At the RPBE level, near-interfacial V_O in an amorphous La2O3/SiO2 bilayer, both layers amorphous (1.2 Å into the amorphous SiO2 from interface 1, total charge 0, reaction: Si-Si + H2O → Si-OH + H-Si) (remark: one path at one site in one model; a route with other bond changes is lower; not checked against measurements) shows an energy of the transition state with respect to the neutral site plus free H2O of 1.95 eV.